crystal, space group, method, result, expt.
wurtzite SiC, -, MS2, hole mass (harmonic mean over directions) 0.691 m_e, "SiC (4H, P63mc): hole mass 1 m_e (300 K)"
V₂Mn₄O₉, P-3c1, PBE+U, lattice constant a 5.256 Å; lattice constant c 14.04 Å, -
ScZn₂CuSe₄, I-42m, DFT-LDA, hole mass (harmonic mean over directions) 0.810 m_e; shear modulus (Hill average) 18.85 GPa; Young's modulus (Hill average) 51.96 GPa; elastic constant C11 85.43 GPa; elastic constant C12 59.98 GPa, -
KYCo2O6, P4/mmm, vdW-DF, net magnetic moment 0.34 μB per atom, -